Computed values

BaNiCuP2 (I-4m2, no. 119) by r2SCAN -> bulk modulus B 74 GPa
KLaGeSe4 (P21) by r2SCAN+rVV10 -> bulk modulus B 23 GPa
Co2PtS4 (Fd-3m) by r2SCAN -> bulk modulus B 143 GPa
BiIn2S4 (Imma, no. 74) by r2SCAN+rVV10 -> bulk modulus B 61 GPa